Computed values

PET-OMat-S (machine-learned potential) gives Hf3Zr3PtCu (space group R3) a min. optical phonon freq. at Γ (imag. as negative) of 63.89 cm-1.

r²SCAN+D3(BJ) predicts that Mg2N (space group R-3m) has a min. optical phonon freq. at Γ (imag. as negative) of 288.2 cm-1.

SevenNet-l3i5 (machine-learned potential) predicts that Mg7MnO8 (space group P4/mmm) has a min. optical phonon freq. at Γ (imag. as negative) of 139.8 cm-1.

DFT (LDA) gives MgIrLi2 (space group F-43m) a min. optical phonon freq. at Γ (imag. as negative) of 217.6 cm-1.